| Compound | Space group | System | Theory | Remark | Result |
|---|---|---|---|---|---|
| Co₄CuNb | #216 | - | r²SCAN+rVV10 | - | cell volume per atom 12 A^3/atom |
| selenium tetrafluoride (SeF₄) | #4 | - | rev-vdW-DF2 | - | computed bandgap 4.4 eV |
| BiCsN | #12 | +1% equibiaxial strain in (010) | r²SCAN+SOC | - | electronic DOS in a window of about ±0.2 eV centered on the Fermi energy 0.568 states/eV per atom; E_strain 0.439 meV per atom; average in-plane stress (tensile positive) 0.162 GPa |
| Pd₂In₅Sr | #71 | - | r²SCAN+D3(BJ) | - | ΔE_f -0.6 eV atom⁻¹ |
| VTi₂CN₂ | #139 | - | PET-OMAD-S (machine-learned potential) | - | second-order elastic constant C44 143.3 GPa; Poisson's ratio (Voigt–Reuss–Hill average) 0.235; isotropic aggregate V_P 9.517 km/s; v_t (polycrystal) 5.601 km/s; Debye temperature derived from elastic moduli 883.3 K |
| BiSbTe₂I₂ | #6 | - | HSE06+D3 | - | cell volume per atom 38 A^3/atom |
| AlGaN₂ | #31 | -4.5% biaxial strain in (001), no Poisson relaxation | rMGGAC | doubtful: the run may have ended in a false, metastable or unconverged electronic or spin state | computed direct band gap 4.217 eV |
| Ti₂CSn | #166 | - | GGA-PBEsol | - | resistivity–mean free path product in the basal plane 10.10 10⁻¹⁶ Ω m²; out-of-plane (c-axis) ρλ product 19.08 10⁻¹⁶ Ω m² |